First-principles data

Within harmonic transition-state theory on rev-vdW-DF2, the splitting of surface-bound CH3OH into surface-bound CH3O and H on the iridium (211) surface already carrying 1.6 ethylcyclopentadienyl ligands per square nanometer (periodic surface cell of 1.82 square nanometres) (remark: this method missed its lab check on clean surfaces' barriers) is found to have a log10 kf(200 °C) in s⁻¹ of 10.5, a log10 kf(300 °C) in s⁻¹ of 10.9, a log10 kf(400 °C) in s⁻¹ of 11.2 and a log10(k_rev/s⁻¹) at 300 °C, per site at unit coverages of 3.1.
the dissociation of adsorbed SiBr2I2 into adsorbed SiBr2I and I on Mo/Si-terminated tetragonal MoSi2(110) was studied in harmonic transition-state theory on rev-vdW-DF2 (remark: this method missed its lab check on barriers; the barrier may be too low, as DFT didn't follow the whole path), where its log10 kf(200 °C) in s⁻¹ equals 9.2, its log10 kf(300 °C) in s⁻¹ equals 9.8, its log10 kf(400 °C) in s⁻¹ equals 10.2, its log10(k_rev/s⁻¹) at 300 °C, per site at unit coverages equals 3.4 and its log10 of the reaction probability per gas-surface collision at 300 °C equals 0.0.
Within harmonic transition-state theory on optB88-vdW//rev-vdW-DF2, the reaction AlH3(N(CH3)3)* → AlH2(N(CH3)3)* + H* on Al/Ir-terminated IrAl(110) precovered with 9.8 F per nm² (periodic surface cell of 1.02 square nanometres) (remark: the same calculation in rev-vdW-DF2 missed its lab check on clean surfaces' barriers; the surface itself rearranges; a bond is so stretched that an adsorbate may be little more than its pieces; the layer rearranges into a lower form than its reference; it may split as it lands; the layer has a lower arrangement that the search missed; counts from the reactant's rearranged layer; the top may be too high, as its layer is in a higher form than the reactant's; the search may have missed a lower arrangement of the layer; may include a further rebuilding of the surface; may be too fast, as any rise to the separated fragments isn't counted) is found to have a log10 kf(200 °C) in s⁻¹ of 8.6, a log10 kf(300 °C) in s⁻¹ of 9.4 and a log10 kf(400 °C) in s⁻¹ of 10.0.
the reaction SiH(CH3)3* → Si(CH3)3* + H* on Ru(0001) precovered with 5.9 Cl per nm² (1.02 nm² cell) was studied in harmonic transition-state theory on rev-vdW-DF2 (remark: this method missed its lab check on clean surfaces' barriers; may be too fast, as any rise to the separated fragments isn't counted), where its log10 kf(200 °C) in s⁻¹ equals 9.4, its log10 kf(300 °C) in s⁻¹ equals 9.8 and its log10 kf(400 °C) in s⁻¹ equals 10.1.
the reaction Mo((CH3)3CN)2(N(CH3)2)2* → Mo((CH3)3CN)(N(CH3)2)2* + (CH3)3CN* on Mo(321) precovered with 3.0 N(CH3)2 per nm² (periodic surface cell of 1.67 square nanometres) was studied in harmonic transition-state theory on RPBE//rev-vdW-DF2 (remark: the program warned about an electronic state; an adsorbed state may be short-lived; the saddle has no imaginary mode on a rigid slab; may be too fast, as any rise to the separated fragments isn't counted; the reactant is unbound in this method, so this means little), where its log10 kf(200 °C) in s⁻¹ equals -73.4, its log10 kf(300 °C) in s⁻¹ equals -59.8 and its log10 kf(400 °C) in s⁻¹ equals -50.2.
Within harmonic transition-state theory on RPBE//rev-vdW-DF2, the reaction SiBr2I* → SiBr2* + I* on Si-terminated HfSi(210) (axes b < c < a) is found to have a log10 kf(200 °C) in s⁻¹ of 12.0, a log10 kf(300 °C) in s⁻¹ of 12.1, a log10 kf(400 °C) in s⁻¹ of 12.2 and a log10(k_rev/s⁻¹) at 300 °C, per site at unit coverages of 9.6.
Within harmonic transition-state theory on r²SCAN+rVV10//rev-vdW-DF2, the reaction RuCp2* → Ru(Cp)* + (Cp)* on Al-terminated RuAl(100) precovered with 3.1 CH3CH(CH2)CH3 per nm² (1.61 nm² cell) (remark: the same calculation in rev-vdW-DF2 missed its lab check on clean surfaces' barriers; DFT didn't follow the whole path; may be too fast, as any rise to the separated fragments isn't counted) is found to have a log10 kf(200 °C) in s⁻¹ of -16.6, a log10 kf(300 °C) in s⁻¹ of -11.5, a log10 kf(400 °C) in s⁻¹ of -7.8 and a log10 of the reactive sticking coefficient at 300 °C, neglecting site blocking by the layer of -22.5.
Within harmonic transition-state theory on r²SCAN+rVV10//rev-vdW-DF2, the reaction CH2OH* → CHOH* + H* on Hf/N-terminated HfN(100) (remark: the same calculation in rev-vdW-DF2 missed its lab check on barriers) is found to have a log10 kf(200 °C) in s⁻¹ of -3.3, a log10 kf(300 °C) in s⁻¹ of -0.5, a log10 kf(400 °C) in s⁻¹ of 1.6 and a log10(k_rev/s⁻¹) at 300 °C, per site at unit coverages of 6.6.
CCCHCHCC* → CCHCHCC* + C* on Rh(100) was studied in harmonic transition-state theory on RPBE//rev-vdW-DF2, where its log10 kf(200 °C) in s⁻¹ equals 1.1, its log10 kf(300 °C) in s⁻¹ equals 3.3, its log10 kf(400 °C) in s⁻¹ equals 4.9 and its log10(k_rev/s⁻¹) at 300 °C, per site at unit coverages equals -0.1.
the dissociation of adsorbed Al(CH3)3 into adsorbed Al(CH3)2 and CH3 on I-precovered, Al-terminated θ-CuAl2(001) (6.8 I/nm²) (periodic surface cell of 1.46 square nanometres) was studied in harmonic transition-state theory on optB88-vdW//rev-vdW-DF2 (remark: the same calculation in rev-vdW-DF2 missed its lab check on clean surfaces' barriers; the surface itself rearranges; the layer rearranges into a higher form than its reference, and a lower one may exist; only an estimate, as no saddle converged), where its log10 kf(200 °C) in s⁻¹ equals 2.5, its log10 kf(300 °C) in s⁻¹ equals 3.9, its log10 kf(400 °C) in s⁻¹ equals 4.9 and its log10(k_rev/s⁻¹) at 300 °C, per site at unit coverages equals 5.8.
Within harmonic transition-state theory on RPBE//rev-vdW-DF2, the reaction cyclo[C(CH3)(NCH3)N(CH3)SiH2]* → SiH2N(C(CH3)(NCH3))(CH3)* on Ni/Si-terminated NiSi(010) (axes b < a < c) (remark: a bond is so stretched that an adsorbate may be little more than its pieces; the barrier may be far too high, as the path may not begin at the reactant's lowest pose; the path may not begin at the reactant's pose) is found to have a log10 kf(200 °C) in s⁻¹ of 10.0, a log10 kf(300 °C) in s⁻¹ of 10.6 and a log10 kf(400 °C) in s⁻¹ of 11.0.
Within harmonic transition-state theory on rev-vdW-DF2, the dissociation of adsorbed SiCl2CH2CHCH2 into adsorbed SiClCH2CHCH2 and Cl on the Co/Si-terminated CoSi2(110) surface (remark: this method missed its lab check on barriers) is found to have a log10 kf(200 °C) in s⁻¹ of 11.3, a log10 kf(300 °C) in s⁻¹ of 11.6 and a log10 kf(400 °C) in s⁻¹ of 11.7.